DFT results

Q: What does r2SCAN+rVV10 give for the reaction N-H* + MoF6 → N-MoF5* + HF on amorphous Si2N2O (1.7 NH2/nm², 3.4 OH/nm², 3.4 NH/nm²) (slab cell with a surface area of 1.18 nm²) (remark: this method missed its lab check on barriers; includes a surface proton's move; its edge-sharing tetrahedra may be unusually reactive; one patch of a glass that a learned potential made; the slab has a lower form)?
A: The reaction barrier from the adsorbed state is 1.10 eV.

Q: What does RPBE//r2SCAN+rVV10 give for the reaction OH* + aniline → NHPh* + H2O (surface group's replacement) on hydroxylated anatase TiO2(001) with 4.7×10¹⁴ cm⁻² terminal OH groups (lateral cell area of 1.28 nm²) (remark: not checked against measurements; the barrier may be largely the molecule's release from another site)?
A: The energy barrier measured from the adsorbed state is 1.20 eV, the transition state energy with respect to the isolated reactants is 1.39 eV, the reverse barrier height with respect to the products in their adsorbed state is 0.09 eV and the overall barrier height, largest energy difference between any state and a later, higher one, counting desorption is 1.39 eV.